gas-phase reaction AlMe2(nPr) → AlHMe2 + propene
functional: ωB97M(2)//PBE0-D3(BJ)
remark: not checked against measurements
heat of reaction at 298 K (ΔH, negative if exothermic): 110.7 kJ mol⁻¹

diamond cubic Si (Fd-3m), interstitial F next to interstitial O, charge 0, spin 1/2, about Cs symmetry, nucleus: F with 1 Si at 1.63 Å, part of the defect, 2.4 Å from the atom with the most spin
functional: DFT-HSE06
remark: this charge is never the stable one; in a test radical the isotropic part was over 25% off the all-electron value
¹⁹F hyperfine A-tensor eigenvalue with the smallest absolute value: 229 MHz
intermediate-magnitude principal value of the ¹⁹F hyperfine tensor: 230 MHz
principal fluorine-19 hyperfine coupling of greatest magnitude: 321 MHz
core-polarization contribution to the isotropic ¹⁹F hyperfine constant: -16.7 MHz

CH3N(C)CH2(a) → CH3NC(a) + CH2(a) on the molybdenum (110) surface
functional: rev-vdW-DF2
N–C distance in the transition state, breaking bond: 1.93 angstrom
modulus of the imaginary harmonic frequency of the transition structure on a rigid slab: 479 cm-1
net charge on the adsorbate at the saddle point (Bader partitioning): -1.36 e
ZPE difference between transition state and initial state: -0.12 eV

pristine ruthenium (0001) surface, one impact of a neutral 35 eV Ar atom, normal incidence, aimed 0.1 Å from the center of the widest gap in the top layer, impact parameters 1.46 and 1.58 Å to two top-layer Ru atoms, slab temperature 0 K, depth measured from the topmost host atom (negative above it)
functional: r²SCAN molecular dynamics
remark: one trajectory, not a mean
distance from the projectile to the nearest atom at 1 fs: 4.14 angstrom
distance from the projectile to the nearest atom at 6 fs: 3.54 angstrom
distance from the projectile to the nearest atom at 11 fs: 2.96 angstrom
distance from the projectile to the nearest atom at 16.1 fs: 2.42 angstrom
distance from the projectile to the nearest atom at 21.3 fs: 1.95 angstrom
distance from the projectile to the nearest atom at 27.5 fs: 1.67 angstrom

C-doped Ge (Fd-3m, 2.0×10²⁰ cm⁻³, 0.463 at.% substitutional C), neutral dopants in a periodic supercell, undoped r2SCAN lattice parameters, without SOC, CBM taken at L
functional: DFT-r2SCAN
remark: not checked against measurements
electron–dopant scattering potential (rms matrix element × cell volume) for states 1.11 Å⁻¹ apart and 0.03 eV from the band edge: 130 eV Å³

C in an interstitial site of the Σ3 (111)[1-10] symmetrical tilt boundary in CsCl-structured RhAl, one segregated atom for every 0.61 nm² of boundary
functional: RPBE
remark: not checked against measurements
segregation energy for the energetically preferred site, interstitial solute in bulk RhAl as reference (negative = stable segregation): -1.90 eV

cleavage of the Ge–H bond in the GeH(SiH3)F–H cluster model of SiGe by OH⁻ in aqueous solution, associative pathway, 3 additional explicit waters, etchant concentration 1 mol/L
functional: LC-ωPBE-D3(BJ)/SMD//B3LYP-D4
remark: this method missed its lab check; in ωB97M-V/SMD it lies below a neighboring minimum, so is no barrier from that side
G(TS3, H transfer) − G(isolated reactants) at 25 °C: 94.8 kJ mol⁻¹

TaN/Ru(0001) interface with hcp Ru and a thin melt-quenched TaN layer, layer with 43 atoms nm⁻², mean of 2 structures, cell cross-section 101 Å²
functional: LAK + Boltzmann transport
remark: the same calculation in r2SCAN missed its lab check; a learned potential made the layer
1 - p (0 for a specular surface): 0.752
(ρ_film − ρ0)·t/2 for a thick film with two identical surfaces: 5.39 μΩ cm nm

SiH2N(CH3)2* → SiHN(CH3)2* + H* on the Ni/Si-terminated NiSi(010) surface (lattice parameters b < a < c)
functional: RPBE//rev-vdW-DF2
forward activation barrier from the adsorbed reactant: 0.20 eV

Si0.5Ge0.5(100), with OH on each dimer's Si and H on its Ge, on alternate sides of the row, reaction O-H* + HfCl4 → O-HfCl3* + HCl (first ligand exchange), 1.22 nm² surface cell
functional: r²SCAN+rVV10
remark: one random arrangement of the alloy
TS distance between the H and Cl atoms that become bonded: 1.43 angstrom
TS distance between the Hf and O atoms that become bonded: 1.99 angstrom
TS bond length of the O–H bond that is cleaved: 1.40 angstrom
TS bond length of the Hf–Cl bond that is cleaved: 2.70 angstrom
lower bound on the imaginary mode frequency at the first-order saddle point: 454 cm-1

the gas-phase reaction SiF2(CH3)2 → SiF2CH3 + CH3
functional: r²SCAN-D4//PBE0-D3(BJ)
ΔH_rxn at 298 K: 380.7 kJ mol⁻¹

AlH2(hfac) adsorbed on the Cu(111) surface, hfac: hexafluoroacetylacetonate
functional: optB88-vdW//rev-vdW-DF2
remark: the same calculation in rev-vdW-DF2 missed its lab check on binding energies; a bond is so stretched that an adsorbate may be little more than its pieces
harmonic-oscillator adsorption free energy at 10 Pa, 200 °C: -0.01 eV
harmonic-oscillator adsorption free energy at 10 Pa, 300 °C: 0.28 eV
harmonic-oscillator adsorption free energy at 10 Pa, 400 °C: 0.56 eV

bare (100) surface of TiN, ordered monolayer of the alkyne C14H26 (R-C≡CH → RCC* + ½ H2, R = dodecyl), 3.74 molecules/nm², 1 per cell
functional: rev-vdW-DF2
remark: this kind of calculation missed its lab check; such tilts were far too large
off-normal tilt of the molecular chains: 49 °

fluorinated α-Al2O3(0001) with 10.2×10¹⁴ F/cm², reaction Al* + F* + SiI4(g) → AlI* + SiFI3(g) at a top Al atom (originally bonded to 3 F and 3 O), after surface restructuring, in a cell of 1.37 nm²
functional: rev-vdW-DF2//r²SCAN+rVV10
remark: not checked against measurements; the starting site has a lower form; the surface has many rebuilt forms, and lower ones may exist
reaction energy ΔE for taking up the ligand: -0.21 eV

gaseous IrO2(OH)2, name: dihydroxodioxoiridium
functional: ωB97M-V without VV10//ωB97X-D3(BJ)
μ_tot: 2.53 D

the gas-phase reaction Rh(C5Me5)(cod) → Rh(C5Me5) + cod, cod: 1,5-cyclooctadiene
functional: a collision-limit estimate on r²SCAN-D4//PBE0-D3(BJ)
remark: not checked against measurements
upper bound on log10(k∞/s⁻¹) at 200 °C: -22.5
upper bound on log10(k∞/s⁻¹) at 300 °C: -14.9
upper bound on log10(k∞/s⁻¹) at 400 °C: -9.5

substitutional F on the O site in amorphous Ga-Zn-O (Ga:Zn = 2:1), at an O site originally bonded to Zn at 1.93 Å, Ga at 1.93 Å, Ga at 1.95 Å, Zn at 2.08 Å, Fermi level at the conduction band minimum, against ½F2 and ½O2
functional: HISS
remark: a learned potential made the glass; not checked against measurements; one site in one model; may include the glass's own relaxation
E^f (q = +1): 0.27 eV
E^f (q = -1): -0.11 eV

interstitial O at the asymmetric 52.2° grain boundary (3 -4 0)/(2 -11 10) (Σ75) in fcc Rh, site ranked 116 of 164 from the most stable by a learned potential, 0.92 solute atoms per nm²
functional: RPBE
remark: not checked against measurements
E_seg relative to the most stable site in bulk Rh (negative if bound): -0.38 eV

polar orthorhombic (Pca21) ZrO2 with Y on 6.25% of the cation sites and compensating vacancies on 1.56% of the O sites, (001) film at -2% biaxial strain, one quasi-random Zr30Y2O63 cell
functional: r²SCAN+rVV10
theoretical density: 6.103 g/cm³
effective frequency of the polar phonons: 313 cm-1

indium gallium oxide (amorphous, 3 In per 1 Ga), O atom (neighbours Ga at 1.91 Å (which has 5 O), Ga at 1.92 Å (5 O), In at 2.13 Å (5 O); H at 2.28 Å; 2.28 Å from the defect) at interstitial H (charge -1; as H on metal; nearest metals In at 1.7 Å, Ga at 2.3 Å, In at 3.0 Å, Ga at 3.2 Å and Ga at 3.2 Å)
functional: HSE06 ΔSCF on r²SCAN geometries
remark: not checked against measurements; a learned potential made the glass; the structure isn't a minimum in HSE06; usually not the lowest form at this charge; includes a lasting rearrangement of the glass; without the cell's charged background, about 0.2 eV higher per unit of positive charge
O 1s XPS binding energy shift vs. the mean over O atoms in the defect-free film: 0.32 eV

reaction ZnBr⁺(g) → Zn(g) + Br⁺(g)
functional: ωB97M-V//ωB97X-D3(BJ)
remark: not checked against measurements
ΔE of dissociation at 0 K: 4.61 eV

CuAl2 (I4/mcm, no. 140), sodium substituting for aluminum, element-rich limits at μi = μi(pure element) or where a vacancy formation energy reaches zero, other compounds neglected
functional: PBEsol on r²SCAN geometries
remark: not checked against measurements
solution energy of Na under Cu-rich conditions, relative to bulk Na: 0.94 eV
solution energy of Na under Al-rich conditions, relative to bulk Na: 1.20 eV

amorphous In-Ga-Zn-O (In:Ga:Zn = 3:1:1), O atom (bonded to 2 In and 2 Zn; 3.58 Å from the defect) at an O vacancy (charge +2; the missing O was bonded to 1 In and 3 Zn; nearest metals Zn at 2.2 Å, Zn at 2.6 Å, In at 2.7 Å, Zn at 2.7 Å and Zn at 3.3 Å)
functional: LAK on r²SCAN geometries
remark: such values missed their lab check; a learned potential made the glass; the sign means little, as η is near 1
C_Q (e²qQ/h) of ¹⁷O: -1.52 MHz

vacuum-separated ZrO2 (-111) slab containing 6 cation layers and constructed from the monoclinic structure (space group P21/c), bare, doped with 2 N for O and 1 O vacancy per 44 Å² cell, dopants in the second cation layer
functional: r²SCAN on r²SCAN+rVV10 geometries
remark: the same calculation in r2SCAN+rVV10 missed its lab check
E_seg relative to the film center (negative favors segregation): -0.138 eV per N

defect complex of an oxygen vacancy and an added nitrogen atom near the a-Al2O3/a-InGa3Zn2O8 heterointerface, a-Al2O3 side of interface 1, d = 0.7 Å
functional: DFT-HSE06
remark: one site in one model; not checked against measurements
energy required to remove the N atom to a free neutral atom at fixed defect charge 0: 6.11 eV

Mo-substituted PtSi(011) (Si-terminated, one Si → Mo, site depth 3.1 Å), b < a < c setting, Mo relaxes off-site
functional: rev-vdW-DF2
remark: a host atom moved far off its site
height of the molybdenum atom over the uppermost atoms of the pristine surface: -2.17 angstrom
Δr(Mo) relative to the lattice site: 1.16 angstrom
Mo–Si nearest-neighbour distance: 2.49 angstrom
Mo–Pt nearest-neighbour distance: 2.63 angstrom
QTAIM charge of Mo: 0.66 e
greatest distance moved by a host atom: 1.39 angstrom

gaseous Mo(C4H6), name: (butadiene)molybdenum
functional: B2GP-PLYP-D3(BJ)//ωB97X-D3(BJ)
remark: not checked against measurements; a ground state's spin is unsure
vertical ionisation energy (VIE): 6.07 eV
adiabatic ionization energy: 5.79 eV
vertical EA: 0.59 eV
EA_adiab: 0.45 eV
vertical photodetachment energy of the anion: 0.72 eV

PH3 adsorbed on the bare (111) facet of Al, non-dissociative adsorption, θ = 0.91 nm⁻²
functional: r²SCAN+rVV10
remark: this method missed its lab check
E_ads (negative for stable adsorption): -0.45 eV

gaseous W(C6H6)(CO)3, name: (benzene)tricarbonyltungsten
functional: ωB97X-D3(BJ)
charge on the W atom from Hirshfeld population analysis (HPA): 0.07 e
Hirshfeld charge on the benzene ligand: 0.22 e
Hirshfeld partial charge on each coordinated CO: -0.10 e

wurtzite-type AlN with zinc substituted on 8.33% and silicon on 8.33% of the cation sites, (0001) film, εxx = εyy = +3%, single SQS cell (Al40Zn4Si4N48)
functional: r²SCAN+rVV10
remark: not checked against measurements
longitudinal wave velocity along the c axis at constant electric displacement: 10.00 km/s

Pt(111)/a-Al2O3/Pt(111), Al atom (bonded to 3 O at 1.75 to 1.80 Å and 2 Pt at 2.55 to 2.73 Å; 2.2 Å into the amorphous Al2O3 from the electrode's outer plane) in a stack
functional: PBEsol ΔSCF on r²SCAN geometries
remark: atoms' shifts narrowly missed their lab check; one small model of the interface; the shift's zero is unsure by a few tenths of an eV; the frozen core made Al's shifts 12% off in test molecules
ΔBE(Al 2p) vs. the mean in amorphous Al2O3 at 3–5.5 Å from the metal: -0.55 eV
initial-state Al 2p core-level BE shift (zero at the mean line 3–5.5 Å from the metal in amorphous Al2O3): -0.03 eV
final-state contribution to the Al 2p core-level shift relative to the mean line in amorphous Al2O3 3 to 5.5 Å from the metal: -0.52 eV

interstitial O in amorphous In-Ga-Zn oxide (In:Ga:Zn = 4:1:1), at a site where it rests at charge 0 as a peroxide ion, with O bonded to Zn at 2.04 Å, In at 2.20 Å, In at 2.46 Å, and O bonded to In at 2.10 Å, In at 2.35 Å
functional: DFT-HSE06
remark: a learned potential made the glass; not checked against measurements, and a related check on crystals missed; one site in one model
charge-state transition level (0/2-) referenced to the VBM: 1.37 eV